compound  space group  case  method  theoretical band gap [eV]
Pd7Pb intermetallic  Fm-3m  at 6 GPa  DFT-HSE06  0.00